{"compound": "SrTiO3 perovskite with 1 Ti on Sr sites and 1 strontium vacancy per 4 f.u.", "system": "lowest arrangement found, stress-free", "method": "DFT-PBEsol", "remark": "not checked against measurements", "energy relative to 0.5 perovskite SrTiO3 + 0.75 rutile TiO2 [meV per formula unit]": 337.5}